crystal; space group; case; functional; result
tetragonal Pt2Ag3; I4/mmm, #139; -; OFR2; average DOS within approximately ±0.2 eV of the Fermi level 0.460 states/eV per atom
IrAl8; I4/mmm; -2.25% biaxial strain in the (110) plane, other dimensions held; GGA-PBEsol; "average DOS within approximately ±0.2 eV of the Fermi level 0.428 states/eV per atom; E_strained − E_unstrained 13.28 meV atom⁻¹; half-trace of the in-plane stress tensor (compression negative) -6.679 GPa"
tetragonal ordered Hf0.2Zr0.8Zn; P4/mmm, #123; +0.8% uniaxial strain parallel to [100]; HSEsol+SOC; average DOS within approximately ±0.2 eV of the Fermi level 0.187 states/eV per atom
hexagonal ZnWN2; P63mc, #186; -; GGA-PBEsol; average DOS within approximately ±0.2 eV of the Fermi level 0.042 states/eV per atom
rhombohedral ordered CGe0.5Si0.5; R3m, #160; 4 GPa; rev-vdW-DF2; average DOS within approximately ±0.2 eV of the Fermi level 0.254 states/eV per atom
B11 TiAu; P4/nmm; +1.5% biaxial strain in the (110) plane; AM05; "average DOS within approximately ±0.2 eV of the Fermi level 0.521 states/eV per atom; avg. Fermi velocity vF 4.012 10⁵ m/s; E_strained − E_unstrained 7.297 meV atom⁻¹; half-trace of the in-plane stress tensor (compression negative) 4.549 GPa"
LuS; P63/mmc; -; BEEF-vdW; average DOS within approximately ±0.2 eV of the Fermi level 0.278 states/eV per atom
Hf3Zr3VBi2; P-62m; -; HSE12; average DOS within approximately ±0.2 eV of the Fermi level 0.587 states/eV per atom